formula & symmetry & method & remark & highest zone-center phonon [cm⁻¹] \\
\hline
SrLaInO4 & I4mm & MACE-MPA-0 (machine-learned potential) & without LO-TO splitting & 666 \\
Co$_{3}$CuO & Pm$\bar{3}$m & PET-OMat-S (machine-learned potential) & without LO-TO splitting & 477 \\
TlIn$_{4}$I$_{5}$ & R$\bar{3}$m & PBEsol0 & without LO-TO splitting & 100 \\
Mg$_{2}$GeTe$_{4}$ & I$\bar{4}$2m & PBEsol & without LO-TO splitting & 247 \\
RbAlHf2O6 & P4/mmm & MACE-MPA-0 (machine-learned potential) & without LO-TO splitting & 754 \\
CsTaBr$_{3}$ & P6$_{3}$/mmc & PET-MAD-S 1.6 (machine-learned potential) & without LO-TO splitting & 184 \\
Zn$_{2}$Cd$_{3}$Hg$_{3}$Se$_{2}$Te$_{6}$ & P1 & MACE-MPA-0 (machine-learned potential) & without LO-TO splitting & 161 \\
In$_{4}$AlP$_{3}$Sb$_{2}$ & Imm2 & MACE-MPA-0 (machine-learned potential) & without LO-TO splitting & 345 \\
CBr$_{2}$Se$_{4}$ & Pna2$_{1}$ & r2SCAN+D3(BJ) & without LO-TO splitting & 898 \\
Cd$_{2}$Zr$_{3}$O$_{8}$ & C2/m & SevenNet-l3i5 (machine-learned potential) & without LO-TO splitting & 623 \\
Sc$_{4}$ZrO & C2/c & SevenNet-0 (machine-learned potential) & without LO-TO splitting & 302 \\
Fe5Ir4 & I4/mmm & PBEsol & not the ground state; without LO-TO splitting & 266 \\